First-principles data

[r²SCAN] excess nitrogen atom in a-Ti35Si22N43, in one cell, at the most stable site, with nearby atoms Si 1.75, Si 1.76, Si 1.77, Ti 2.26 Å away (remark: a most stable site has a host atom moved to another place, and a lower one may have been missed; a learned potential made the glass): vibration frequency of the softest of the three nitrogen modes in a static host = 494 cm⁻¹, median of the three nitrogen vibration frequencies in the frozen-host approximation = 748 cm⁻¹, highest of the three normal-mode frequencies of nitrogen in a rigid host = 781 cm⁻¹